Computed values

r²SCAN ΔSCF on r²SCAN+rVV10 geometries predicts that a surface Hf atom (bonded to 6 O, and to N of the adsorbate; 2.0 Å below the adsorbate-free surface's top heavy atom) beside intact adsorbed aniline on HfO₂(1̄11) (monoclinic, hydroxylated, 2.3 terminal OH + 2.3 bridging OH + 2.3 H₂O per nm²) (adsorbate coverage of 0.76 per nm²) (remark: its lab check passed, but had no case like this; its calibration, in a metal, may not carry over; less sure for a transition metal in a compound) has a binding energy Eb of the hafnium 4f7/2 level with respect to the vacuum level of the surface without adsorbates (calibrated to one measured line) of 21.03 eV.
HSE06 ΔSCF on r²SCAN+rVV10 geometries gives a Hf atom (in a molecule with no bond to the surface; bonded to O and 11 C) of intact adsorbed Hf(MeCp)2Me(OMe) on trimethylsilylated α-cristobalite SiO₂(101) (2.4 OSiMe3/nm², 2.4 OH/nm²) (adsorbate coverage of 0.61 per nm²) (remark: its lab check passed, but had no case like this; one of several forms of this termination; its calibration, in a metal, may not carry over; less sure for a transition metal in a compound) a binding energy Eb of the hafnium 4f7/2 level with respect to the vacuum level of the surface without adsorbates (calibrated to one measured line) of 19.98 eV.